Relaxed structures from a DFT study of Ir on Al's site in InAl3P4 (P-43m)

They can include metastable forms and reference structures, such as a clean host or a free molecule. Learned potentials proposed many of the starting structures, and made any amorphous part.

A periodic cell (Al17In6IrP24), relaxed in r2SCAN:
48
Lattice="-5.5794 -5.5794 5.5794 -5.5794 5.5794 5.5794 -5.5794 0 -11.1589" pbc="T T T"
P -7.056 -1.422 -9.671
P -7.121 1.56 -7.085
P -9.709 -1.465 -7
In -5.567 0.09 -5.676
Al -8.293 -2.773 -5.591
Al -8.448 2.805 -5.564
In -11.17 -5.491 -5.489
In -11.194 -0.082 -5.498
P -6.965 -1.413 -4.178
P -9.618 -4.026 -4.071
P -9.73 1.431 -4.109
P -12.646 -1.553 -3.993
Ir -11.16 -2.862 -2.795
Al -8.334 -0.015 -2.834
Al -2.789 0.012 -2.789
Al -11.163 2.798 -2.789
P -9.679 -1.561 -1.586
P -6.97 -4.125 -1.467
P -4.113 -1.459 -1.463
P -12.595 1.432 -1.467
P -7.045 1.456 -1.475
P -9.685 4.153 -1.489
In -11.124 -0.082 -0.085
Al -8.33 -2.813 -0.038
In -5.599 -0.01 -0.02
Al -8.374 2.801 -0.018
P -9.687 -4.109 1.43
P -12.61 -1.463 1.42
P -7.042 -1.46 1.446
P -9.694 1.417 1.409
P -4.192 1.453 1.471
P -7.045 4.123 1.462
Al -11.121 2.791 2.746
Al -11.155 -2.794 2.772
Al -5.59 -2.79 2.807
Al -13.882 0.017 2.781
Al -8.371 -0.008 2.79
Al -2.854 0.019 2.803
Al -5.621 2.79 2.835
P -9.699 -1.467 4.129
P -7.055 -4.105 4.153
P -7.048 1.416 4.174
P -4.194 4.163 4.176
Al -8.412 -2.811 5.62
In -11.138 -0.011 5.595
Al -8.367 2.801 5.601
P -9.702 1.46 7.055
Al -8.411 -0.012 8.411

A periodic cell (Al17In6IrP24, atomic moments summing to 1.2 μB), relaxed in r2SCAN:
48
Lattice="-5.5794 -5.5794 5.5794 -5.5794 5.5794 5.5794 -5.5794 0 -11.1589" pbc="T T T"
P -7.027 -1.425 -9.694
P -9.67 -1.436 -7.048
P -7.042 1.567 -7.036
In -11.15 -5.532 -5.561
Al -8.328 -2.78 -5.618
In -11.169 -0.055 -5.567
In -5.588 0.049 -5.603
Al -8.413 2.801 -5.539
P -9.703 -4.015 -4.121
P -12.616 -1.563 -4.12
P -7.016 -1.45 -4.146
P -9.728 1.421 -4.109
Ir -11.162 -2.79 -2.789
Al -13.937 -0.046 -2.78
Al -8.384 -0.046 -2.799
Al -2.791 -0.005 -2.79
Al -11.161 2.791 -2.79
Al -5.612 2.789 -2.792
P -9.706 -1.564 -1.457
P -4.116 -1.463 -1.451
P -12.593 1.422 -1.469
P -7.067 1.437 -1.463
P -9.713 4.151 -1.466
P -7.015 -4.112 -1.439
Al -8.342 -2.809 0.041
In -11.148 -0.052 -0.014
In -5.591 -0.008 -0.011
Al -8.384 2.797 -0.013
P -9.703 1.441 1.439
P -4.149 1.465 1.439
P -9.712 -4.123 1.471
P -7.019 -1.455 1.474
P -12.649 -1.432 1.47
P -7.042 4.119 1.452
Al -5.55 -2.791 2.792
Al -8.371 -0.001 2.79
Al -13.96 0.057 2.803
Al -2.781 0.057 2.777
Al -11.149 2.789 2.78
Al -5.595 2.787 2.8
P -7.029 -4.123 4.11
P -9.721 -1.457 4.105
P -7.039 1.439 4.144
P -4.145 4.125 4.144
Al -8.398 -2.811 5.54
In -11.149 -0.007 5.585
Al -8.358 2.796 5.596
P -9.677 1.436 7.043

A periodic cell (Al17In6IrP24, charge +2), relaxed in r2SCAN:
48
Lattice="-5.5794 -5.5794 5.5794 -5.5794 5.5794 5.5794 -5.5794 0 -11.1589" pbc="T T T"
P -6.993 1.516 -7.088
Al -8.362 -2.727 -5.597
In -11.131 0.007 -5.597
In -5.526 -0.001 -5.58
Al -8.38 2.849 -5.56
P -9.758 -4.056 -4.06
P -12.563 -1.513 -4.058
P -7.029 -1.44 -4.137
P -9.706 1.464 -4.14
Ir -11.163 -2.783 -2.782
Al -8.354 0.027 -2.848
Al -2.79 -0.009 -2.791
Al -11.164 2.797 -2.79
Al -5.586 2.785 -2.765
Al -13.964 0.024 -2.734
P -7.013 -4.122 -1.455
P -9.752 -1.515 -1.518
P -4.119 -1.463 -1.463
P -7.056 1.44 -1.455
P -9.701 4.111 -1.457
P -15.291 -1.442 -1.442
P -12.621 1.466 -1.436
Al -8.351 -2.847 0.015
In -11.189 0.009 0.014
In -5.587 -0.02 -0.02
In -0.053 0 -0.003
Al -8.363 2.782 0.008
P -7.049 -1.46 1.436
P -9.69 1.431 1.445
P -9.712 -4.116 1.469
P -12.621 -1.437 1.473
P -4.15 1.457 1.453
P -7.038 4.12 1.46
Al -2.803 0.001 2.73
Al -5.577 -2.796 2.762
Al -8.369 -0.023 2.789
Al -11.143 2.784 2.775
Al -5.598 2.786 2.803
Al -13.941 0.002 2.851
P -7.03 -4.117 4.112
P -9.69 -1.464 4.139
P -4.123 -1.443 4.108
P -7.048 1.431 4.135
Al -8.387 -2.846 5.566
In -11.151 -0.019 5.591
Al -8.377 2.78 5.572
P -9.686 1.438 7.033
P -7.042 4.116 7.036

A periodic cell (Al17In6IrP24, charge +4), relaxed in r2SCAN:
48
Lattice="-5.5794 -5.5794 5.5794 -5.5794 5.5794 5.5794 -5.5794 0 -11.1589" pbc="T T T"
P -7.001 1.562 -7.126
Al -8.358 -2.714 -5.626
In -11.109 0.018 -5.598
In -5.492 -0.036 -5.535
Al -8.384 2.858 -5.534
P -7.038 -1.441 -4.13
P -9.704 1.467 -4.135
P -12.607 4.102 -4.123
P -9.745 -4.005 -4.019
P -12.587 -1.516 -4.043
Ir -11.163 -2.769 -2.784
Al -8.342 0.039 -2.841
Al -2.781 -0.011 -2.792
Al -11.161 2.784 -2.787
Al -5.589 2.79 -2.755
Al -13.985 0.038 -2.741
P -7.042 -4.101 -1.471
P -9.74 -1.51 -1.527
P -4.092 -1.463 -1.462
P -9.713 4.098 -1.453
P -7.042 1.444 -1.448
P -12.628 1.468 -1.442
Al -8.342 -2.832 0.023
In -11.216 0.016 0.015
In -5.582 -0.025 -0.028
Al -8.365 2.772 0.003
P -7.033 -1.455 1.433
P -9.671 1.418 1.447
P -9.713 -4.093 1.472
P -12.619 -1.435 1.483
P -4.11 1.472 1.476
P -7.054 4.117 1.455
Al -2.795 -0.038 2.723
Al -5.57 -2.785 2.751
Al -8.374 -0.062 2.791
Al -11.127 2.774 2.775
Al -5.621 2.768 2.8
Al -13.943 -0.035 2.867
P -7.022 -4.09 4.107
P -9.704 -1.465 4.141
P -4.127 -1.436 4.101
P -7.078 1.416 4.132
P -4.128 4.128 4.128
In -5.66 5.536 5.532
Al -8.395 -2.833 5.552
In -11.157 -0.021 5.589
Al -8.374 2.769 5.583
P -9.703 1.442 7.026

A periodic cell (Al17In6IrP24, charge +4, atomic moments summing to 1.2 μB), relaxed in r2SCAN:
48
Lattice="-5.5794 -5.5794 5.5794 -5.5794 5.5794 5.5794 -5.5794 0 -11.1589" pbc="T T T"
P -6.983 1.538 -7.102
Al -8.348 -2.72 -5.618
In -11.111 0.018 -5.62
In -5.504 -0.023 -5.56
Al -8.396 2.857 -5.546
P -7.036 -1.446 -4.127
P -9.701 1.456 -4.131
P -12.61 4.106 -4.123
P -9.767 -4.033 -4.034
P -12.569 -1.513 -4.036
Ir -11.164 -2.775 -2.782
Al -8.345 0.029 -2.84
Al -2.785 -0.023 -2.791
Al -11.16 2.788 -2.789
Al -5.591 2.784 -2.755
Al -13.982 0.024 -2.733
P -7.024 -4.104 -1.465
P -9.756 -1.504 -1.53
P -4.109 -1.458 -1.456
P -7.056 1.445 -1.448
P -12.63 1.463 -1.445
P -9.706 4.101 -1.449
Al -8.352 -2.836 0.018
In -11.207 0.02 0.035
In -5.578 -0.018 -0.018
In -0.076 -0.023 -0.03
Al -8.363 2.773 0.015
P -7.049 -1.457 1.434
P -9.708 -4.102 1.481
P -12.629 -1.437 1.484
P -9.681 1.427 1.45
P -4.129 1.473 1.469
P -7.043 4.123 1.454
Al -5.577 -2.795 2.748
Al -2.802 -0.028 2.716
Al -8.371 -0.034 2.786
Al -11.124 2.784 2.781
Al -5.612 2.782 2.798
Al -13.937 -0.023 2.872
P -7.028 -4.102 4.1
P -9.692 -1.459 4.137
P -4.122 -1.444 4.096
P -7.061 1.424 4.128
P -4.134 4.13 4.134
Al -8.388 -2.841 5.544
In -11.158 -0.024 5.582
Al -8.373 2.776 5.564
P -9.683 1.447 7.027

A periodic cell (Al17In6IrP24, charge -2), relaxed in r2SCAN:
48
Lattice="-5.5794 -5.5794 5.5794 -5.5794 5.5794 5.5794 -5.5794 0 -11.1589" pbc="T T T"
P -7.011 -1.39 -9.686
Al -8.338 0.117 -8.346
P -9.627 -1.433 -7.044
P -7.062 1.633 -7.022
Al -8.297 -2.838 -5.628
In -5.644 0.104 -5.621
In -11.095 -5.477 -5.54
Al -8.442 2.744 -5.529
P -7.005 -1.464 -4.151
P -9.681 -3.945 -4.136
P -9.752 1.375 -4.085
Ir -11.162 -2.788 -2.789
Al -13.903 -0.12 -2.817
Al -8.417 -0.121 -2.764
Al -2.79 -0.003 -2.789
Al -11.161 2.777 -2.791
Al -5.649 2.796 -2.819
P -12.567 1.376 -1.495
P -7.087 1.432 -1.469
P -9.732 4.187 -1.474
P -7.016 -4.099 -1.421
P -9.68 -1.64 -1.43
P -4.114 -1.461 -1.44
In -11.117 -0.126 -0.042
In -5.602 0.004 -0.003
Al -8.408 2.816 -0.033
Al -8.335 -2.775 0.074
P -9.713 1.451 1.43
P -4.149 1.482 1.421
P -7.045 4.121 1.44
P -9.714 -4.124 1.485
P -12.69 -1.428 1.464
P -6.992 -1.445 1.517
Al -5.517 -2.781 2.817
Al -8.372 0.027 2.792
Al -13.985 0.117 2.766
Al -11.153 2.792 2.784
Al -5.591 2.792 2.799
P -7.026 -4.123 4.098
P -9.751 -1.45 4.062
P -4.155 4.114 4.149
P -7.029 1.45 4.154
Al -8.405 -2.775 5.507
In -5.618 -0.128 5.617
In -11.139 0.004 5.578
Al -8.336 2.815 5.616
P -7.059 -1.637 7.008
P -9.659 1.432 7.05

A periodic cell (Al17In6IrP24, charge -2, atomic moments summing to 1.2 μB), relaxed in r2SCAN:
48
Lattice="-5.5794 -5.5794 5.5794 -5.5794 5.5794 5.5794 -5.5794 0 -11.1589" pbc="T T T"
P -7.043 -1.429 -9.686
Al -8.387 0.021 -8.317
P -7.079 1.512 -7.063
P -9.71 -1.469 -7.004
Al -8.343 -2.824 -5.566
In -5.623 0.053 -5.643
Al -8.397 2.753 -5.591
In -11.115 -5.526 -5.52
In -11.206 -0.067 -5.51
P -9.657 -4.072 -4.096
P -7.015 -1.444 -4.135
P -9.723 1.435 -4.109
P -12.609 -1.526 -4.04
Ir -11.161 -2.869 -2.796
Al -5.581 -2.785 -2.805
Al -8.384 -0.032 -2.773
Al -2.791 0.019 -2.789
Al -11.162 2.78 -2.79
P -7.018 -4.125 -1.459
P -9.712 -1.535 -1.542
P -4.123 -1.45 -1.457
P -12.599 1.435 -1.468
P -7.037 1.47 -1.465
P -9.698 4.146 -1.474
In -11.108 -0.069 -0.074
Al -8.381 -2.761 -0.04
In -5.594 0.007 0
Al -8.381 2.808 -0.012
P -9.697 -4.121 1.434
P -12.608 -1.468 1.422
P -9.709 1.456 1.442
P -7.041 -1.453 1.466
P -4.146 1.454 1.461
P -7.038 4.132 1.457
Al -13.932 0.017 2.739
Al -11.158 -2.784 2.763
Al -5.586 -2.784 2.817
Al -8.371 0.021 2.791
Al -5.583 2.795 2.807
P -7.046 -4.119 4.148
P -9.7 -1.457 4.114
P -7.034 1.457 4.141
P -4.146 4.132 4.134
Al -8.361 -2.76 5.623
In -11.147 0.007 5.576
Al -8.361 2.808 5.596
P -9.709 1.469 7.046
Al -8.359 -0.029 8.353

A periodic cell (Al17In6IrP24, charge -4), relaxed in r2SCAN:
48
Lattice="-5.5794 -5.5794 5.5794 -5.5794 5.5794 5.5794 -5.5794 0 -11.1589" pbc="T T T"
P -7.032 -1.424 -9.69
Al -8.344 0.036 -8.281
P -7.012 1.521 -7.083
P -9.708 -1.469 -6.998
In -5.7 0.035 -5.608
Al -8.349 2.713 -5.617
Al -8.406 -2.864 -5.523
P -9.737 -4.067 -4.064
P -12.576 -1.532 -4.055
P -7.074 -1.472 -4.08
P -9.723 1.445 -4.11
Ir -11.162 -2.81 -2.781
Al -5.623 -2.776 -2.765
Al -2.804 0.033 -2.779
Al -11.168 2.769 -2.781
Al -8.443 -0.035 -2.717
P -9.751 -1.526 -1.5
P -12.613 1.446 -1.455
P -7.064 -4.116 -1.435
P -4.146 -1.427 -1.437
P -7.044 1.494 -1.446
P -9.725 4.153 -1.448
In -11.106 -0.054 -0.054
Al -8.432 -2.721 -0.018
In -16.638 0.032 0.042
In -5.604 0.037 0.029
Al -8.399 2.829 0.003
P -12.626 -1.466 1.436
P -9.726 -4.125 1.453
P -7.049 -1.43 1.5
P -9.732 1.503 1.481
P -4.112 1.465 1.458
P -7.037 4.156 1.46
Al -13.991 0.033 2.723
Al -11.172 -2.762 2.769
Al -5.588 -2.763 2.834
Al -8.378 0.066 2.801
Al -5.561 2.803 2.785
P -7.035 -4.127 4.146
P -9.708 -1.431 4.103
P -7.027 1.506 4.122
P -4.105 4.103 4.097
Al -8.322 -2.72 5.617
In -5.651 -0.058 5.649
In -11.156 0.035 5.57
Al -8.361 2.83 5.599
P -9.716 1.491 7.046
Al -8.313 -0.036 8.312

A periodic cell (Al17In6IrP24, charge -3, atomic moments summing to 0.6 μB), relaxed in r2SCAN:
48
Lattice="-5.5794 -5.5794 5.5794 -5.5794 5.5794 5.5794 -5.5794 0 -11.1589" pbc="T T T"
P -7.014 -1.418 -9.699
Al -8.334 0.064 -8.324
P -7.031 1.551 -7.058
P -9.661 -1.463 -7.034
In -11.072 -5.523 -5.551
Al -8.349 -2.865 -5.584
In -5.662 0.055 -5.619
Al -8.386 2.714 -5.585
P -9.701 -4.03 -4.11
P -12.599 -1.582 -4.114
P -7.033 -1.481 -4.125
P -9.729 1.403 -4.105
Ir -11.156 -2.815 -2.795
Al -5.591 -2.79 -2.788
Al -13.891 -0.087 -2.84
Al -2.79 0.009 -2.793
Al -11.159 2.762 -2.794
Al -5.612 2.797 -2.824
Al -8.421 -0.087 -2.75
P -9.709 -1.582 -1.475
P -12.584 1.402 -1.48
P -7.059 1.457 -1.466
P -9.721 4.157 -1.47
P -7.034 -4.117 -1.438
P -4.122 -1.45 -1.448
In -11.105 -0.099 -0.053
Al -8.377 -2.751 0.015
In -5.597 0.013 0.003
Al -8.395 2.814 -0.021
P -12.651 -1.46 1.441
P -9.716 1.47 1.447
P -4.123 1.462 1.429
P -7.033 4.131 1.443
P -9.711 -4.131 1.457
P -7.014 -1.446 1.499
Al -13.98 0.061 2.736
Al -5.547 -2.784 2.814
Al -8.368 0.038 2.788
Al -5.567 2.788 2.782
P -7.026 -4.131 4.115
P -9.723 -1.45 4.074
P -7.019 1.469 4.129
P -4.122 4.098 4.114
Al -8.356 -2.75 5.557
In -5.622 -0.1 5.621
In -11.14 0.011 5.565
Al -8.342 2.813 5.597
P -9.68 1.452 7.039

A periodic cell (Al17In6IrP24, charge -1, atomic moments summing to 0.6 μB), relaxed in r2SCAN:
48
Lattice="-5.5794 -5.5794 5.5794 -5.5794 5.5794 5.5794 -5.5794 0 -11.1589" pbc="T T T"
P -7.033 -1.401 -9.68
Al -8.383 0.074 -8.346
P -9.672 -1.444 -7.03
P -7.114 1.598 -7.015
Al -8.281 -2.795 -5.631
In -5.607 0.094 -5.641
In -11.133 -5.485 -5.523
In -11.197 -0.1 -5.523
Al -8.459 2.785 -5.526
P -6.989 -1.437 -4.159
P -9.625 -3.987 -4.145
P -12.613 -1.601 -4.067
P -9.749 1.405 -4.09
Ir -11.161 -2.899 -2.794
Al -13.931 -0.072 -2.785
Al -8.39 -0.075 -2.793
Al -2.791 0.007 -2.79
Al -11.162 2.793 -2.79
Al -5.611 2.792 -2.808
P -9.709 -1.606 -1.513
P -12.571 1.405 -1.486
P -7.069 1.44 -1.475
P -9.706 4.174 -1.48
P -7 -4.108 -1.447
P -4.115 -1.456 -1.449
In -11.116 -0.099 -0.06
Al -8.348 -2.788 0.008
In -5.601 0.001 -0.008
Al -8.388 2.808 -0.026
P -12.646 -1.44 1.448
P -9.703 1.437 1.422
P -4.165 1.47 1.447
P -7.043 4.127 1.45
P -9.702 -4.114 1.458
P -7.024 -1.456 1.475
Al -5.554 -2.786 2.807
Al -8.372 0.009 2.791
Al -13.937 0.071 2.767
Al -11.138 2.793 2.767
Al -5.605 2.791 2.815
P -7.041 -4.113 4.123
P -9.718 -1.46 4.104
P -7.039 1.435 4.162
P -4.172 4.139 4.158
Al -8.394 -2.788 5.574
In -11.14 0.002 5.583
Al -8.353 2.808 5.61
P -9.677 1.44 7.057

A periodic cell (Al17In6IrP24, charge -1, atomic moments summing to 1.8 μB), relaxed in r2SCAN:
48
Lattice="-5.5794 -5.5794 5.5794 -5.5794 5.5794 5.5794 -5.5794 0 -11.1589" pbc="T T T"
Al -8.359 0.01 -8.352
P -7.019 1.477 -7.056
P -9.705 -1.457 -7.03
Al -8.383 -2.807 -5.567
In -5.607 0.005 -5.596
Al -8.359 2.771 -5.591
P -9.724 -4.101 -4.1
P -12.593 -1.483 -4.098
P -7.045 -1.456 -4.119
P -9.708 1.452 -4.124
Ir -11.161 -2.797 -2.788
Al -5.592 -2.788 -2.79
Al -13.931 -0.011 -2.801
Al -8.391 -0.01 -2.778
Al -2.791 0.008 -2.79
Al -11.163 2.783 -2.79
P -7.036 -4.128 -1.451
P -15.276 -1.46 -1.461
P -9.725 -1.486 -1.48
P -4.125 -1.455 -1.458
P -12.615 1.451 -1.453
P -7.04 1.461 -1.456
P -9.705 4.125 -1.458
Al -8.385 -2.779 -0.011
In -16.711 0.007 0.013
In -11.141 -0.02 -0.02
In -5.586 0 -0.001
Al -8.375 2.796 0
P -12.616 -1.454 1.449
P -9.709 -4.127 1.45
P -7.039 -1.455 1.461
P -1.456 -1.45 1.455
P -4.126 1.45 1.452
P -9.709 1.462 1.46
P -7.034 4.127 1.458
Al -11.163 -2.787 2.781
Al -5.58 -2.789 2.798
Al -13.962 0.01 2.773
Al -8.37 0.009 2.789
Al -5.571 2.79 2.79
P -7.034 -4.127 4.13
P -9.699 -1.458 4.118
P -7.033 1.461 4.122
Al -8.355 -2.779 5.594
In -11.154 -0.001 5.576
In -5.597 -0.02 5.597
Al -8.366 2.795 5.582
P -9.703 1.459 7.035

A periodic cell (Al17In6IrP24, charge +1, atomic moments summing to 0.6 μB), relaxed in r2SCAN:
48
Lattice="-5.5794 -5.5794 5.5794 -5.5794 5.5794 5.5794 -5.5794 0 -11.1589" pbc="T T T"
P -7.062 1.536 -7.085
P -9.708 -1.454 -7.024
Al -8.327 -2.751 -5.595
In -5.545 0.045 -5.632
Al -8.414 2.827 -5.562
In -11.193 -5.532 -5.531
In -11.168 -0.038 -5.546
P -6.995 -1.426 -4.161
P -9.681 -4.042 -4.065
P -9.719 1.448 -4.125
P -12.619 -1.528 -4.029
Ir -11.163 -2.814 -2.789
Al -8.341 0.008 -2.844
Al -2.79 0.001 -2.79
Al -11.163 2.8 -2.79
Al -5.577 2.784 -2.79
Al -13.982 0.009 -2.737
P -9.703 -1.536 -1.55
P -6.989 -4.125 -1.462
P -4.115 -1.461 -1.462
P -12.604 1.448 -1.451
P -7.048 1.449 -1.468
P -9.69 4.132 -1.474
Al -8.334 -2.83 -0.01
In -11.15 -0.039 -0.038
In -5.593 -0.015 -0.021
Al -8.367 2.791 -0.007
P -9.696 -4.113 1.446
P -12.612 -1.451 1.445
P -7.042 -1.46 1.443
P -9.691 1.424 1.426
P -1.471 -1.443 1.472
P -4.174 1.453 1.463
P -7.042 4.121 1.462
Al -5.585 -2.794 2.788
Al -13.908 0.008 2.814
Al -8.371 -0.017 2.789
Al -2.832 0.008 2.768
Al -11.13 2.788 2.76
Al -5.613 2.787 2.82
P -7.045 -4.111 4.135
P -9.696 -1.465 4.134
P -7.051 1.422 4.156
P -4.168 4.151 4.16
Al -8.406 -2.83 5.593
In -11.145 -0.016 5.594
Al -8.374 2.79 5.588
P -9.697 1.45 7.047

A periodic cell (Al17In6IrP24, charge +3, atomic moments summing to 0.6 μB), relaxed in r2SCAN:
48
Lattice="-5.5794 -5.5794 5.5794 -5.5794 5.5794 5.5794 -5.5794 0 -11.1589" pbc="T T T"
P -6.997 1.538 -7.104
Al -8.361 -2.719 -5.615
In -11.121 0.014 -5.6
In -5.507 -0.019 -5.556
Al -8.382 2.856 -5.544
P -7.036 -1.44 -4.135
P -9.705 1.464 -4.138
P -12.614 4.108 -4.123
P -9.755 -4.03 -4.043
P -12.577 -1.516 -4.049
Ir -11.165 -2.778 -2.783
Al -8.346 0.036 -2.844
Al -2.786 -0.013 -2.791
Al -11.162 2.791 -2.788
Al -5.585 2.789 -2.76
Al -13.976 0.034 -2.736
P -7.026 -4.113 -1.463
P -9.745 -1.515 -1.525
P -4.107 -1.464 -1.464
P -7.047 1.443 -1.452
P -9.707 4.105 -1.455
P -15.287 -1.446 -1.445
P -12.623 1.467 -1.438
Al -8.343 -2.841 0.021
In -11.201 0.013 0.018
In -5.582 -0.023 -0.024
In -0.069 -0.023 -0.027
Al -8.362 2.777 0.006
P -7.04 -1.456 1.435
P -9.68 1.426 1.447
P -9.711 -4.105 1.471
P -12.62 -1.436 1.48
P -4.132 1.463 1.465
P -7.045 4.118 1.458
Al -2.798 -0.018 2.725
Al -5.574 -2.791 2.756
Al -8.372 -0.042 2.789
Al -11.137 2.78 2.774
Al -5.609 2.778 2.803
Al -13.943 -0.015 2.859
P -7.026 -4.103 4.109
P -9.697 -1.463 4.141
P -4.126 -1.439 4.103
P -7.065 1.424 4.133
Al -8.394 -2.842 5.558
In -11.156 -0.02 5.591
Al -8.377 2.775 5.576
P -9.694 1.44 7.03

A periodic cell (Al35In12IrP48), relaxed in r2SCAN:
96
Lattice="5.5794 11.1589 5.5794 5.5794 5.5794 -11.1589 -5.5794 11.1589 -5.5794" pbc="T T T"
P 1.483 18.284 -15.14
Al 2.793 11.159 -13.939
Al -0.003 13.977 -13.941
P 4.132 12.59 -12.582
P 1.457 15.306 -12.607
In -0.015 11.183 -11.168
Al 2.786 13.956 -11.156
In -0.028 16.829 -11.233
Al 2.857 19.511 -11.152
In 5.6 5.673 -11.072
In 5.557 11.102 -11.088
In 5.59 22.338 -11.144
P 1.435 12.637 -9.702
P 7.045 12.588 -9.69
P -1.455 15.33 -9.739
P 4.138 15.28 -9.709
P 1.463 18.204 -9.726
P 4.138 20.878 -9.691
P 7.041 23.792 -9.679
P 4.03 9.624 -9.648
Ir 5.576 8.457 -8.392
Al -2.804 11.172 -8.36
Al 2.732 11.158 -8.362
Al 5.585 13.935 -8.373
Al -0.018 13.983 -8.38
Al 2.785 16.734 -8.392
Al 5.579 19.534 -8.371
Al 2.781 22.321 -8.375
Al 8.386 16.735 -8.347
P 4.123 7.144 -7.167
P 7.111 9.592 -7.09
P 4.124 12.592 -7.055
P 4.102 18.206 -7.058
P 1.405 9.715 -7.035
P -1.477 12.639 -7.028
P 1.463 15.283 -7.043
P 7.03 15.281 -7.036
P 9.696 18.211 -7.006
P 1.441 20.873 -7.041
P 7.013 20.88 -7.044
P 4.105 23.795 -7.048
In 5.61 11.095 -5.662
Al 2.783 2.809 -5.583
Al -2.798 8.387 -5.561
Al 2.774 8.393 -5.619
In -0.024 11.178 -5.567
Al 2.799 13.935 -5.594
Al 8.372 13.956 -5.579
In 5.545 16.734 -5.607
In 0.032 16.768 -5.592
Al 2.781 19.542 -5.587
Al 8.3 19.521 -5.582
Al -2.772 13.976 -5.537
P 4.135 9.701 -4.159
P 7.028 12.59 -4.162
P 1.47 7.033 -4.138
P -1.446 9.698 -4.107
P 1.472 12.61 -4.128
P -1.399 15.296 -4.127
P 4.112 15.279 -4.132
P 9.697 15.307 -4.122
P 1.464 18.221 -4.108
P 6.976 18.193 -4.135
P 4.104 20.886 -4.132
Al 0 2.794 -2.765
Al 2.787 5.579 -2.785
Al 0.015 8.351 -2.776
Al 5.583 8.371 -2.81
Al 2.808 11.146 -2.806
Al -2.747 11.17 -2.752
Al 5.579 13.938 -2.816
Al 0.038 13.953 -2.784
Al -2.743 16.717 -2.796
Al 2.789 16.741 -2.787
Al 8.337 16.765 -2.82
Al 5.542 19.537 -2.795
Al 0.006 19.556 -2.766
P 4.128 7.042 -1.467
P 1.482 9.69 -1.456
P 4.123 12.621 -1.467
P 7.026 15.29 -1.471
P -1.45 18.204 -1.45
P 1.455 4.13 -1.428
P -1.394 12.61 -1.442
P 1.47 15.294 -1.437
P 4.104 18.207 -1.447
P 1.442 20.911 -1.408
Al 2.797 8.352 0.01
In 0.046 11.148 0.016
In 5.575 11.172 0.004
Al 2.802 13.949 0.011
In 5.573 16.743 -0.006
P 4.128 9.705 1.46
P 1.479 12.618 1.478
P 7.032 12.634 1.46
P 4.134 15.287 1.465

A periodic cell (Al35In12IrP48, charge +2), relaxed in r2SCAN:
96
Lattice="5.5794 11.1589 5.5794 5.5794 5.5794 -11.1589 -5.5794 11.1589 -5.5794" pbc="T T T"
P 1.404 18.259 -15.233
Al 2.795 16.735 -13.895
P 4.119 12.608 -12.612
P 1.447 15.273 -12.609
P 4.107 23.757 -12.615
In -0.006 11.166 -11.159
Al 2.798 13.95 -11.146
In 0.034 16.742 -11.141
Al 2.801 19.487 -11.143
P 1.474 12.597 -9.694
P 7.036 12.639 -9.698
P -1.461 15.292 -9.715
P 4.127 15.294 -9.707
P 1.455 18.203 -9.685
P 4.12 20.865 -9.72
P 4.208 9.641 -9.632
Ir 5.586 8.355 -8.359
Al 0.008 13.959 -8.361
Al 5.586 13.979 -8.367
Al 2.803 16.74 -8.358
Al 5.584 19.528 -8.367
Al 2.795 22.305 -8.366
Al 5.58 25.091 -8.37
Al 2.793 11.176 -8.31
Al 0.005 19.535 -8.347
P 4.174 7.094 -7.084
P 6.967 9.652 -7.094
P 1.448 9.71 -7.034
P -1.473 12.621 -7.028
P 4.132 12.643 -7.035
P 1.458 15.292 -7.031
P 7.042 15.297 -7.028
P 4.115 18.217 -7.034
P 1.458 20.869 -7.029
P 7.049 20.864 -7.011
P 4.117 23.778 -7.04
Al -2.792 8.373 -5.572
Al 2.783 8.429 -5.562
In 0.003 11.186 -5.568
In 5.547 11.188 -5.566
Al 8.365 13.946 -5.591
Al -2.775 14.013 -5.597
Al 2.793 13.973 -5.568
In 11.122 16.742 -5.595
In 0.013 16.764 -5.582
In 5.571 16.752 -5.594
Al 2.784 19.538 -5.57
Al 8.366 19.483 -5.587
P 1.464 7.045 -4.144
P -1.469 9.73 -4.127
P 4.139 9.709 -4.113
P 1.472 12.624 -4.124
P 7.053 12.606 -4.128
P -1.441 15.286 -4.122
P 4.138 15.301 -4.125
P 9.713 15.276 -4.128
P 1.461 18.202 -4.109
P 7.029 18.21 -4.114
P 4.124 20.875 -4.123
Al 2.798 5.599 -2.798
Al 0.006 8.39 -2.789
Al 2.798 11.175 -2.782
Al 0.024 13.957 -2.788
Al 5.585 13.957 -2.8
Al 2.792 16.739 -2.785
Al 8.362 16.73 -2.84
Al -0.012 19.529 -2.792
Al 5.56 19.539 -2.785
Al 2.782 22.32 -2.793
P 1.449 4.137 -1.468
P 4.117 7.045 -1.456
P 1.46 9.718 -1.458
P -1.448 12.63 -1.463
P 4.135 12.628 -1.459
P 1.461 15.29 -1.451
P 7.049 15.304 -1.462
P 4.115 18.207 -1.456
P 1.449 20.873 -1.44
In 0.041 5.61 -0.01
Al 2.797 8.39 -0.005
In 0.013 11.169 0.011
In 5.581 11.166 0
Al 8.366 13.949 -0.008
Al 2.798 13.956 -0.005
In 0.009 16.743 -0.001
In 5.569 16.748 -0.01
P 4.127 15.292 1.45
P 4.125 9.714 1.458
P 1.465 12.632 1.455
P 7.042 12.621 1.456
P 1.465 18.196 1.462
Al 2.798 5.594 2.736
Al 2.782 11.161 2.779
Al 5.584 13.959 2.765
Al 2.79 16.727 2.79
P 4.128 12.63 4.103
